Simulation summary

gas-phase ion-pair formation e⁻ + C6H5Cl → Ph⁺ + Cl⁻ + e⁻, parent molecule: chlorobenzene
functional: B2GP-PLYP-D3(BJ)//ωB97X-D3(BJ)
remark: not checked against measurements
thermochemical threshold energy at 0 K: 8.79 eV

non-crystalline Al$_2$O$_3$ with 7.2 OH groups per square nanometre and Ru(EtCp) grafted onto O by reaction of 1,1′-diethylruthenocene with a surface O-H group (EtCpH eliminated), reaction Ru(EtCp)* + H2 → RuH* + EtCpH, 1.11 nm² supercell
functional: r²SCAN+rVV10
remark: a structure isn't fully relaxed; one patch of a glass that a learned potential made; the reference surface relaxed to a lower form; the slab has a lower form
H-C distance at the transition state (a bond that the reaction forms): 1.11 Å
Ru-H distance at the transition state (a bond that the reaction forms): 1.55 Å
H-H distance at the transition state (a bond that the reaction breaks): 2.63 Å
lower bound on the transition state's imaginary frequency: 105 cm-1

amorphous In-Ga-Zn oxide (In:Ga:Zn = 1:3:2), O atom (bonded to 2 Ga and 1 Zn; 2.21 Å from the defect) at interstitial H (charge -1; as a hydroxyl; nearest metals Ga at 2.4 Å, Zn at 2.6 Å, In at 3.0 Å, Ga at 3.1 Å and Zn at 3.3 Å)
functional: HSE06 on r²SCAN geometries
remark: such values missed their lab check; a learned potential made the glass; metals trap two of the electrons, and in HSE06 such forms are almost never as stable as charge +1; includes a lasting rearrangement of the glass
quadrupole coupling C_Q of ¹⁷O: 5.58 MHz

InAs in P6$_3$mc, #186, I1 stacking fault on (0001)
functional: PBEsol on r²SCAN geometries
remark: not checked against measurements
fault energy: -16.2 mJ/m²

oxidative reaction of CH3C(O)OOH with the Si–Si linkage of the silicon model cluster Si(SiH$_3$)(OH)$_2$–SiH$_3$ in aqueous medium, microsolvated by 3 additional H2O, etchant at 1 M, multistep oxidative route, not the lowest identified
functional: PBE0-D3(BJ)/SMD//B3LYP-D4
remark: this method missed its lab check; rough, as a constrained structure stands in for a saddle
Gibbs energy barrier at 25 °C (largest rise from the reactants or any minimum reached first): 77.7 kJ/mol

gaseous Al(PH3)⁻, triplet, anion of: (phosphine)aluminium
functional: ωB97X-D3(BJ)
Al-P distance: 2.461 Å

AlN(10-10), with one OH on each top Al and one H on each top N, reaction O-H* + MoO2Cl2 → O-MoO2Cl* + HCl (first ligand exchange), 0.93 nm² cell
functional: HSE06-D3(BJ)//r²SCAN+rVV10
remark: r2SCAN+rVV10 missed its lab check on barriers
activation barrier (from the adsorbed state): 1.01 eV
transition-state energy (relative to the separated reactants): -0.72 eV
reverse barrier (from the adsorbed products): 0.19 eV
overall barrier (largest rise from any state to a later one, desorption included): 1.12 eV

Si–N scission reaction between F⁻ and a water-solvated silicon nitride cluster (SiF$_3$-NHSiH$_3$), 1 further explicit water, etchant at 1 mol/L, associative path
functional: LC-ωPBE-D3(BJ)/SMD//B3LYP-D4
remark: this method missed its lab check; with so few waters the separated reactants lie too high, so the etchant seems too reactive
Gibbs energy of the product complex relative to the separated reactants (25 °C): -83.2 kJ/mol

a free-standing (101) film of 6 cation layers cut from tetragonal (P42/nmc) HfO2, indexed on a 3.6 × 3.6 × 5.2 Å cell, bare, doped with 1 Nb for Hf and 1 N for O per 45 Å² cell, dopants in the second cation layer
functional: r²SCAN on r²SCAN+rVV10 geometries
remark: the same calculation in r2SCAN+rVV10 missed its lab check; the doped film is only metastable; the doped film is only metastable with the dopants in the middle
segregation energy from the film's middle (negative if favorable): -0.149 eV per Nb

polar Pca2₁ ZrO$_2$ containing Cr on 12.5% of cation sites together with compensating O-site vacancies on 3.12% of O sites, unstressed, disorder represented by a single Zr$_{28}$Cr$_4$O$_{62}$ quasirandom cell
functional: r²SCAN
remark: not checked against measurements
Hill bulk modulus: 199 GPa
Hill shear modulus: 88 GPa

Nb/Nb(2 ML)/Mo(110) (single adatom, pseudomorphic film)
functional: RPBE
remark: the same calculation in r2SCAN+rVV10 missed its lab check on metal adatoms; functionals disagree on its spin; the added element's arrangement is assumed
adsorption energy from the free atom (negative if bound): -4.638 eV

aqueous conversion of [WO2(HPO4)(OH)2(H2O)]²⁻ (distorted octahedral, singlet, ligand bound by 1 phosphoryl O, protonated at phosphoryl O) to [WO2(PO4)(OH)(H2O)]²⁻ (octahedral, singlet, ligand bound by 2 phosphoryl O), balanced by liquid water; ligand, in any protonation state: phosphate
functional: PBE0-D3(BJ)/SMD//B3LYP-D4 with no outer waters
remark: not checked against measurements
standard Gibbs energy change at 25 °C: -3.5 kJ/mol